DFT results

Task: estimate the harmonic transition-state theory on RPBE//rev-vdW-DF2 result for the reaction Ni(acac)2* → Ni(CH3C(O)CHC(CH2)O)(acac)* + H* on Si-terminated NiSi2(111) (acac: acetylacetonate) (remark: a lower path, on which other bonds change too, may exist; the barrier may be too low, as DFT didn't follow the whole path; the reactant is unbound in this method, so this means little).
Answer: log10 of the forward rate constant in s⁻¹ (200 °C) -7.3, log10 of the forward rate constant in s⁻¹ (300 °C) -4.2 and log10 of the forward rate constant in s⁻¹ (400 °C) -2.1

Task: estimate the harmonic transition-state theory on RPBE//rev-vdW-DF2 result for the reaction AlH(N(CH3)2)2* → AlH(N(CH3)2)* + N(CH3)2* on Al/Rh-terminated RhAl(110).
Answer: log10 of the forward rate constant in s⁻¹ (200 °C) 6.7, log10 of the forward rate constant in s⁻¹ (300 °C) 8.0, log10 of the forward rate constant in s⁻¹ (400 °C) 8.9, log10 of the backward rate constant in s⁻¹ (300 °C, per site at unit coverages) 9.0 and log10 of the reaction probability per collision from the gas (300 °C) 0.0

Q: What does harmonic transition-state theory on rev-vdW-DF2 give for *AlHI → *AlH + *I on Al$_3$Ta(110) (Al-terminated) (remark: this method missed its lab check on barriers)?
A: The log10 of the forward rate constant in s⁻¹ (200 °C) is 8.7, the log10 of the forward rate constant in s⁻¹ (300 °C) is 9.4, the log10 of the forward rate constant in s⁻¹ (400 °C) is 9.8 and the log10 of the backward rate constant in s⁻¹ (300 °C, per site at unit coverages) is 11.8.

Q: What does harmonic transition-state theory on rev-vdW-DF2 give for protonation of adsorbed acac by CH$_3$CH$_2$OH* to form Hacac* and CH$_3$CH$_2$O* on Ir(111) (Hacac: acetylacetone (enol), acac: acetylacetonate) (remark: this method missed its lab check on barriers; the saddle is only one stage's, and another may be higher; DFT didn't follow the whole path)?
A: The log10 of the forward rate constant in s⁻¹ (200 °C, per site at unit coverages) is 10.3, the log10 of the forward rate constant in s⁻¹ (300 °C, per site at unit coverages) is 10.8 and the log10 of the forward rate constant in s⁻¹ (400 °C, per site at unit coverages) is 11.1.